Relaxed structures from a DFT study of La on Hf's site next to interstitial Cu in HfO2 (P21/c)

They can include metastable forms, forms that only their symmetry keeps from distorting, and reference structures, such as a clean host or a free molecule. Many lattices were held, and may come from another functional. Learned potentials proposed many of the starting structures, and made any amorphous part.

A supercell with the defect (1 Cu, 47 Hf, 1 La and 96 O atoms, charge -2), relaxed in r2SCAN:
145
Lattice="-4.2489 10.3633 -5.2169 4.2489 10.3633 5.2169 11.0918 -5.1816 -5.2374" pbc="T T T"
Hf 7.795 5.352 -8.923
O 6.298 6.372 -7.806
O 6.667 3.8 -7.739
O 6.729 9.108 -7.613
O 8.517 0.948 -7.116
O 3.38 6.047 -7.034
O 8.582 6.09 -7.034
O 8.507 11.263 -7.038
Hf 5.108 4.96 -6.743
Hf 5.07 10.182 -6.728
Hf 7.326 2.355 -6.335
Hf 7.325 7.547 -6.298
Hf 2.2 7.561 -6.32
O 3.926 3.431 -6.075
O 8.602 -1.384 -5.997
O 9.027 3.485 -6.04
O -1.191 8.624 -6.036
O 3.927 8.636 -6.05
O 9.036 8.649 -6.024
O 5.733 1.268 -5.359
O 10.828 1.285 -5.345
O 0.62 6.441 -5.343
O 5.721 6.448 -5.309
O 10.862 6.439 -5.323
O 0.611 11.613 -5.318
O 5.728 11.644 -5.335
O 10.848 11.594 -5.342
O 6.227 3.941 -5.128
O 1.117 9.106 -5.101
O 6.212 9.112 -5.085
O 8.023 1.756 -4.42
O 2.94 6.946 -4.435
O 8.05 6.899 -4.415
O -2.201 12.105 -4.408
O 2.907 12.108 -4.384
O 8.034 12.092 -4.419
Hf 4.666 2.817 -4.161
Hf 9.767 2.799 -4.162
La 9.736 -2.437 -4.122
Hf -0.439 7.967 -4.135
Hf 4.656 7.996 -4.135
Hf 9.764 8.006 -4.146
Hf -0.499 13.163 -4.145
Hf 4.633 13.165 -4.145
Hf 9.771 13.158 -4.138
Hf 6.845 0.237 -3.688
Hf 11.971 0.219 -3.724
Hf 1.776 5.403 -3.742
Hf 6.852 5.4 -3.704
Hf 11.971 5.395 -3.706
Hf 1.747 10.58 -3.692
Hf 6.848 10.583 -3.713
Hf 12 10.597 -3.722
Hf 6.821 15.713 -3.698
O 3.549 4.372 -3.488
O 8.61 14.711 -3.455
O 8.58 4.315 -3.439
O -1.587 9.486 -3.414
O 3.482 9.518 -3.434
O 8.547 9.49 -3.436
O 3.477 14.69 -3.431
O 8.544 -0.695 -3.331
O 5.279 1.352 -2.728
O 10.417 1.362 -2.723
O 0.214 6.515 -2.73
O 5.297 6.533 -2.725
O 10.385 6.521 -2.732
O 0.196 11.7 -2.716
O 5.281 11.697 -2.745
O 10.383 11.683 -2.74
O 5.284 16.86 -2.708
O 0.91 3.885 -2.639
O 5.795 -1.338 -2.491
O 5.801 3.851 -2.507
O 10.903 3.858 -2.516
O 0.701 9.02 -2.492
O 5.776 9.035 -2.495
O 10.827 9.05 -2.542
O 0.677 14.2 -2.492
O 5.771 14.189 -2.53
O 2.538 0.868 -1.823
O 7.579 6.034 -1.812
O 2.53 6.077 -1.833
Cu 13.814 7.579 -1.842
O 2.486 11.213 -1.783
O 7.583 11.226 -1.819
O 2.489 16.378 -1.792
O 7.567 0.905 -1.749
O 12.672 6.016 -1.736
Hf -0.871 4.888 -1.606
Hf 4.212 -0.21 -1.517
Hf 9.299 4.944 -1.548
Hf 4.202 4.957 -1.54
Hf 4.211 10.146 -1.525
Hf -0.855 10.152 -1.507
Hf 9.289 10.167 -1.539
Hf -0.891 15.326 -1.525
Hf 4.211 15.311 -1.518
Hf 1.255 2.392 -1.164
Hf 6.398 2.39 -1.081
Hf 11.558 2.378 -1.109
Hf 1.316 7.529 -1.092
Hf 6.413 7.55 -1.099
Hf 11.332 7.604 -1.055
Hf 1.339 12.745 -1.069
Hf 6.426 12.749 -1.112
Hf 1.336 17.898 -1.088
O 3.064 3.444 -0.841
O 13.285 3.442 -0.825
O 8.135 3.457 -0.81
O 3.04 8.638 -0.81
O 8.112 8.637 -0.827
O 3.064 13.788 -0.823
O 4.899 11.615 -0.158
O -0.105 1.054 -0.142
O 4.843 6.424 -0.12
O 9.783 6.408 -0.138
O 0.388 4.033 0.008
O 5.404 14.306 0.037
O 5.35 3.927 0.114
O 10.465 3.92 0.082
O 0.259 9.117 0.122
O 5.345 9.091 0.097
O 10.332 9.124 0.125
O 0.261 14.276 0.119
O 0.268 19.379 0.121
O 2.075 6.891 0.796
O 7.119 6.919 0.823
O 11.992 6.92 0.768
O 2.076 12.081 0.843
O 7.208 12.095 0.772
O 2.069 17.297 0.79
Hf 3.788 7.972 1.073
Hf 8.864 7.952 1.106
Hf 3.847 13.153 1.127
Hf 5.984 5.379 1.519
Hf 6.076 10.559 1.458
O 2.684 14.804 1.662
O 2.615 4.32 1.804
O 2.599 9.481 1.8
O 7.749 9.469 1.813
O 4.582 11.541 2.391
O 4.427 6.491 2.492
O 4.941 8.966 2.701
Hf 3.413 10.066 3.673
